When the neutral In vacancy in YSc$_2$InN$_4$ (Cmmm) (pure-element reservoirs, 32-atom supercell) is calculated with DFT-LDA (remark: doubtful: it includes the strain energy of another functional's geometry), the formation energy is 5.67 eV.

When the neutral Sr vacancy (next to 4 Cu and 10 Sn) in Sr$_3$Cu$_2$Sn$_7$ (P2/m) (pure-element reservoirs, 24-atom supercell) is calculated with PET-MAD-S 1.6 (machine-learned potential), the formation energy is 3.01 eV.